## silicon, substitutional gold atom next to the fluorine interstitial (Au_Si–F_i), charge -1, spin 1/2, about Cs symmetry, nucleus: Si with 4 Si at 2.34 to 2.36 Å, 7.75 Å from the atom with the most spin, mean of 2 alike
HSE results
remark: sensitive to the k-mesh
atomic spin population (Voronoi partitioning): 0.018 electrons
local s-channel spin population (PAW-sphere projection): 0.002 electrons
local p-channel spin population (PAW-sphere projection): 0.006 electrons
d-orbital spin population in the atom's PAW sphere: 0.001 electrons